{"formula": "wurtzite gallium nitride", "case": "complex formed by the lithium interstitial and a manganese-on-gallium substitution (Li_i–Mn_Ga), charge 0, spin 5/2, about Cs symmetry, nucleus: Ga with 4 N at 1.91 to 1.97 Å, 3.04 Å from the atom with the most spin", "xc": "DFT-HSE06", "remark": "the isotropic part lacks core polarization", "principal value of A(⁶⁹Ga) closest to zero [MHz]": 7.27, "⁶⁹Ga principal hyperfine coupling constant (second largest in magnitude) [MHz]": 8.02, "largest-magnitude principal value of the ⁶⁹Ga hyperfine tensor [MHz]": 9.83}
{"formula": "rhombohedral Bi2Se3", "sg": "R-3m", "case": "Pt on Bi's site, with the pure elements as reservoirs", "xc": "DFT-HSE06", "remark": "a hybrid suits this metal reservoir poorly; not checked against measurements", "formation energy with the Fermi level at midgap [eV]": 0.67, "ground-state defect charge for EF − EV = Eg/2 [e]": 1, "defect formation energy of the +1 charge state for EF at the valence band edge [eV]": 0.25, "defect formation energy of the -1 charge state for EF at the valence band edge [eV]": 1.68}
{"formula": "In-Ga-O in the amorphous phase (In:Ga at. ratio 1:5)", "case": "O atom (neighbours Ga at 1.95 Å (which has 4 O), Ga at 1.98 Å (5 O), Ga at 2.01 Å (5 O), Ga at 2.27 Å (5 O); 3.87 Å from the defect) at an O vacancy (charge +2; the missing O was bonded to 1 In and 2 Ga; nearest metals Ga at 2.4 Å, Ga at 2.6 Å, In at 2.6 Å, In at 3.0 Å and Ga at 3.1 Å)", "xc": "LAK with a full core hole on r2SCAN geometries", "remark": "such values missed their lab check; a learned potential made the glass; includes a lasting rearrangement of the glass", "O K-edge XAS onset shift vs. the same atom in the defect-free structure [eV]": 0.44, "centre-of-gravity shift of the O K-edge absorption spectrum with respect to the same atom in the defect-free cell [eV]": -0.57}
{"formula": "ionization of [Au(C2H3O2)(H2O)] in water to its conjugate base [Au(C2H3O2)(OH)]⁻ and H⁺", "case": "ligand, in any protonation state: acetate", "xc": "ωB97M-V/SMD//B3LYP-D4 with 12 explicit outer waters", "remark": "this method missed its lab check; the method's mean absolute error on like measurements is 1.6 log units", "acidity constant pK_a at 25 °C": 7.4, "ΔrG° at 25 °C [kJ mol⁻¹]": 42.0}
{"formula": "amorphous oxide with a metal composition of In:Ga:Zn = 1:1:4", "case": "In atom (bonded to 5 O; 2.71 Å from the defect) at interstitial H (charge +1; as a hydroxyl; nearest metals Zn at 2.4 Å, Zn at 2.4 Å, Zn at 2.5 Å, Zn at 2.7 Å and In at 2.7 Å)", "xc": "LAK on r2SCAN geometries", "remark": "such values missed their lab check, which had only other elements; a learned potential made the glass", "quadrupole coupling constant C_Q of ¹¹⁵In [MHz]": -246}
{"formula": "uncovered (111) face of copper", "case": "surface Cu atom (bonded to 9 Cu, and to S of the adsorbate; 0.1 Å above the adsorbate-free surface's top heavy atom; one of 2 alike) beside intact adsorbed Et2S, coverage 1.14 per nm²", "xc": "r2SCAN ΔSCF on r2SCAN+rVV10 geometries", "remark": "its lab check passed, but had no case like this", "EB(Cu 2p3/2) (EF = 0, calibrated to one experimental line) [eV]": 932.82, "Cu 2p3/2 core-level shift with respect to the substrate line [eV]": 0.01, "initial-state component of the Cu 2p3/2 binding energy shift with respect to the substrate line [eV]": 0.03, "Cu 2p3/2 final-state shift vs. the substrate line [eV]": -0.02}
{"formula": "gaseous Pt(MeCp)(CH3)2(NH2)", "xc": "ωB97X-D3(BJ)", "molecular dipole moment [D]": 1.46}
{"formula": "cubic Y2O3", "sg": "Ia-3", "case": "Cu on Y's site, on the Y site with 6 O neighbours at a mean 2.28 Å, net spin 1 μB at charge +1 and 2 μB at charge 0, in a metastable form at charge +1", "xc": "HISS", "remark": "may be a broken-symmetry spin state; the host also self-traps holes; such values missed their lab check", "vertical photoionization energy for hole emission from charge state +1 [eV]": 2.38}
{"formula": "Cl-covered Ru(10-10) at a coverage of 17.4 Cl atoms/nm², starting from the clean surface", "case": "0.92 nm² cell", "xc": "r2SCAN+rVV10", "remark": "a rebuilt layer, which a real surface needn't reach; from a provisional projection; its electronic state is in doubt; r2SCAN+rVV10's magnetism here may be an artefact", "average Cl–Ru ICOHP of added Cl bonded to 1 Ru [eV]": -3.71, "average Cl–Ru ICOBI of added Cl atoms coordinated to 1 Ru": 0.78}
{"formula": "(0001) face of beta-Si3N4 bearing 6.0 NH2 and 6.0 NH species per square nanometre", "case": "N atom (in NH; bonded to H, and to N of the surface; accepting an H bond from N) of reacted atomic N (turned into NH (with H from the slab, on N)), coverage 0.67 per nm²", "xc": "r2SCAN+rVV10", "remark": "other products may be lower", "d_N-H [angstrom]": 1.02, "bond length from adsorbate N to surface N [angstrom]": 1.35, "H-bond distance as acceptor, measured to the H on the donor N [angstrom]": 2.11, "height z (z = 0 at the top heavy atom of the adsorbate-free surface) [angstrom]": 0.9}
{"formula": "Cu-on-Si substitution at the tetragonal-MoSi2(110)/α-quartz-SiO2(0001) coincidence interface, O-terminated on the SiO2 side", "case": "substituting on the most compressed Si site, one solute atom per 1.59 nm², matched at 9:7 surface cells, rotated by 19°, SiO2 strained by 4.4% and 4%", "xc": "DFT-r2SCAN", "remark": "not checked against measurements; an idealized interface, with no sites tried inside the SiO2; the partner has distorted", "bulk-to-segregation-site energy difference for the solute, substitutional in bulk MoSi2 as reference (negative = exothermic segregation) [eV]": 1.72}
{"formula": "Zn2SnO4 (zinc orthostannate)", "sg": "P4_122", "case": "palladium-on-tin substitution (Pd_Sn)", "xc": "DFT-HSE06", "lower end of the stable charge-state range [e]": -1}